Simulation summary

Calculations on SrAgPt2Sn (I-4m2) with PET-MAD-S 1.6 (machine-learned potential) yield a mean atomic volume of 22.3 Å3/atom.
Calculations on Au2AgGa (No. 123) with PET-OMat-S (machine-learned potential) yield a mean atomic volume of 17.9 Å3/atom.
With AK13, we obtain for In3PAs2 (No. 36) an effective mass of electrons of 0.08 m_e.
With OFR2, we obtain for L11 PdPt (No. 166) (remark: doubtful: it includes the strain energy of another functional's geometry) an E_f of -0.04 eV/atom.
Calculations on CdZn4SeTe4 (Imm2) with r2SCAN meta-GGA yield an effective mass of electrons of 0.11 m_e.
Calculations on ordered Ga0.5In0.5Bi (No. 160) with HSE06 hybrid DFT yield a mean atomic volume of 35.2 Å3/atom.
Calculations on InGa6As5Sb2 (No. 44) (at 4.5 GPa) with r²SCAN+rVV10+SOC yield a mean atomic volume of 23.5 Å3/atom.
Calculations on YRu2Sb2 (No. 139) with r2SCAN meta-GGA yield a mean atomic volume of 21.0 Å3/atom.
Calculations on LiCuGa2SeS3 (No. 1) with DFT (PBEsol) yield a reciprocal of the direction-averaged inverse hole effective mass of 0.493 m_e, a Voigt–Reuss–Hill shear modulus of 27.70 GPa, a polycrystalline Young's modulus (Hill) of 72.37 GPa, a frequency of the highest optical mode at Γ in the computed cell of 409.1 1/cm, an alloy formation enthalpy from the I-4 parent compounds LiCuGa2Se4 and LiCuGa2S4 of 3.267 meV per atom and a Poisson's ratio (Hill) of 0.306.
Calculations on HHgCl3 (No. 2) (at 3 GPa) with HSE06+D3 yield a mean atomic volume of 21.6 Å3/atom.
Calculations on YCuMnGe2 (No. 119) (-1.5% uniaxial strain along [110]) with r²SCAN+rVV10 yield a density of electronic states g(E) within roughly 0.2 eV on either side of the Fermi level of 0.391 states/eV per atom, a spin polarization near EF of -37.04 %, a maximum atom-resolved spin moment of 3.609 Bohr magnetons, an E(ε) − E(0) of 1.755 meV per atom and an applied uniaxial stress (σ > 0 for tension) of -2.180 GPa.
With MS-B86bl, we obtain for Lu2N (No. 164) a density of electronic states g(E) within roughly 0.2 eV on either side of the Fermi level of 0.900 states/eV per atom and an average Fermi velocity of 2.763 10⁵ m/s.